Relaxed structures from a DFT study of a free-standing (001) film of 2 cation layers cut from monoclinic (P21/c) ZrO2; in-plane lattice relaxed, with areas as cut, bare

They can include metastable forms, forms that only their symmetry keeps from distorting, and reference structures, such as a clean host or a free molecule. Many lattices were held, and may come from another functional. Learned potentials proposed many of the starting structures, and made any amorphous part.

A film (8 O and 4 Zr atoms), relaxed in r2SCAN+rVV10 with the lattice free:
12
Lattice="5.1135 -0.4546 0 -0.4638 5.1125 0 0 0 18.5" pbc="T T F"
O 3.784 0.945 6.977
O 0.995 3.729 6.977
Zr 2.621 -0.219 8.043
Zr -0.167 2.564 8.043
O 1.227 1.173 8.771
O 3.552 3.502 8.771
O 3.784 0.945 9.729
O 0.995 3.729 9.729
Zr 0.064 0.008 10.457
Zr 2.389 2.337 10.457
O 1.227 1.173 11.523
O 3.552 3.501 11.523
